Computed values

crystal	space group	experiment	theory	result
CaCdHf2O6	R3	-	HSE06	calculated band gap 5.29 eV
Li2Si2O5	Ccc2, orthorhombic	density = 2.454 g/cm³ (orthorhombic)	r²SCAN	density 2.46 g/cm³; energy above competing phases -2 meV/atom; cohesive energy 5.80 eV/atom
Ba5InIr4O18	P1	-	r²SCAN	volume 15.3 Å³/atom
ZrCu2Sr2S5	C2/m, monoclinic	-	r²SCAN	formation energy -1.65 eV/atom